{"compound": "HfCu4Al", "space_group": "F-43m", "system": "Ni substituting for Cu, 1 in 16", "method": "SCAN", "remark": "doubtful: it includes the strain energy of another functional's geometry", "energy of substitution [eV]": -0.69}
{"compound": "15R-SiC", "space_group": "R3m, no. 160", "system": "Te_Si (site 4 of 5), on 1 of 35 sublattice sites", "method": "PET-OMat-S+D3(BJ) (machine-learned potential)", "energy of substitution [eV]": 5.01}
{"compound": "Hf₂IrNi₃Si₄", "space_group": "P4̄m2, no. 115", "system": "vanadium on the Hf site, on 1 of 8 sublattice sites", "method": "HSE06", "energy of substitution [eV]": 1.62}
{"compound": "Mg₂SiO₄", "space_group": "P3̄m1, no. 164", "system": "Na_Mg (site 1 of 2), on 1 of 12 sublattice sites", "method": "r2SCAN+rVV10", "energy of substitution [eV]": 4.74}